Computed values

Calculations on the gas-phase reaction Al(N(CH3)2)2(CH3) → Al(N(CH3)2)(CH3) + N(CH3)2 with rev-vdW-DF2//PBE0-D3(BJ) (remark: not checked against measurements) yield a 298 K enthalpy of reaction of 355.8 kJ mol⁻¹.
Calculations on an O atom (bonded to 3 In; 3.23 Å from the defect) at an O vacancy (charge +2; the missing O was bonded to 3 In; nearest metals In at 2.0 Å, In at 2.3 Å, In at 2.7 Å, In at 3.2 Å and In at 3.3 Å) in amorphous InZnO_x (In/Zn = 5/1) with LAK on r2SCAN geometries (remark: such values missed their lab check; a learned potential made the glass) yield a ¹⁷O quadrupole coupling constant (C_Q) of 5.25 MHz.
Calculations on the reaction CH2* → CH* + H* (decomposition of an adsorbed fragment; the group's H moves to a surface Si atom that is bonded to its site) bridging neighbouring atoms of two dimers in one row (Si and Si) on otherwise bare Si(001)-(2×1) (2.36 nm² cell) with r2SCAN+rVV10 yield a ΔE_ZPE of activation of -0.17 eV.
Calculations on Hf0.5Zr0.5O2 in the polar orthorhombic Pca2_1 structure with W replacing 12.5% of the cations and 6.25% of the cation sites left empty for charge compensation (stress-free, one quasi-random Zr14Hf12W4O64 cell, uniform polarization reversal through the tetragonal structure) with DFT (LDA) (remark: the same calculation in r2SCAN+rVV10 missed its lab check; the polar phase is strongly distorted; the tetragonal structure is distorted; real films switch at far lower fields) yield an intrinsic switching field from the maximum slope of the energy path, forward of 24.3 MV/cm and a backward-switching intrinsic E_c, from the steepest gradient of the energy–polarization path of 19.8 MV/cm.